DFT results

crystal & space group & case & method & remark & result \\
\hline
K$_{2}$MnHgCl$_{6}$(110) & P-1, #2 & 14.4 Å slab & hybrid DFT (HSE06) & not the ground state & largest spin moment on one atom 4.485 μB \\
V$_{3}$Au$_{2}$ & I4/mmm, #139 & neutral point defect Va$_\text{Au}$, periodic cell with 25 atoms & rVV10 & - & density of states within about 0.4 eV of the Fermi level 0.903 states/eV per atom \\
MnCoO4 & C2/m & sheet, 2 layers & HISS & - & magnetic moment 0.7 μB/atom \\
Co$_{7}$Pd$_{4}$Ni$_{3}$ & P3m1, #156 & point defect Zn$_\text{Co}$ (site 1 of 7), 14.3% Zn-doped & DFT (r2SCAN) & - & density of states within about 0.4 eV of the Fermi level 0.863 states/eV per atom; spin polarisation near the Fermi level -60.11 %; net spin moment of the cell 14.39 μB; largest spin moment on one atom 2.055 μB \\